First-principles data

FeB-type hafnium monosilicide by r²SCAN, from the Fermi surface → ⟨ω_p⟩ 2.94 eV